At the the study of a molecule's splitting in DFT (r²SCAN, on a path from the gas that only a learned potential relaxed) level, YRh3 (10-10) (P6_3/mmc) (remark: on (10−10)) shows an activation barrier E_a for dissociative adsorption of H2(g) calculated with the r2SCAN functional of 0 eV.
According to r²SCAN+rVV10, Bi14Te13S8 (R3) has a ρ of 7.28 g/cm³, an E_hull (compound itself excluded from the hull) of 2 meV/atom and a cohesive energy of 3.00 eV per atom.
At the r²SCAN+rVV10 level, InSn2Sb (I-42d) shows a ρ of 5.59 g/cm³, an E_hull (compound itself excluded from the hull) of 114 meV/atom, a cohesive energy of 3.08 eV per atom and a D(E_F) of 0.01 per eV per atom.
At the DFT-r2SCAN level, Sc2Ni6Si (C2/m) shows an atomic volume of 12.8 Å^3/atom.
At the DFT-r2SCAN level, the (110) surface of Ba2Sc2O5 (Ima2) shows a surface energy σ of 1.03 J m-2.
At the r²SCAN+rVV10 level, PtPb2 (100) (I4/mcm) shows a vacuum work function of 3.74 eV.
According to HSE06+D3, NaBiGeTe3 (P3m1) has an atomic volume of 28.7 Å^3/atom.
At the DFT-r2SCAN level, VMnCoGa (110) (F-43m) shows a H adsorption energy (r2SCAN) of -0.82 eV, an O adsorption energy (r2SCAN) of -1.90 eV and a r2SCAN adsorption energy of H relative to that of O of 1.07 eV.
At the r²SCAN+rVV10 level, Hf3Fe2Si3 (Cmcm) shows a heat of formation of -0.72 eV per atom.
At the DFT-r2SCAN level, Ra2Sc2O5 (Pbam) shows a ρ of 6.98 g/cm³, an E_hull (compound itself excluded from the hull) of 22 meV/atom and a cohesive energy of 6.12 eV per atom.
According to DFT-r2SCAN, Ga2SbP (110) (P-4m2) has a surface energy σ of 0.77 J m-2.
At the r²SCAN+U level, Ti15VO24 (011) (P1) (remark: with the H2O split) shows an adsorption energy for H2O bound to a cationic metal or metalloid centre of -1.33 eV.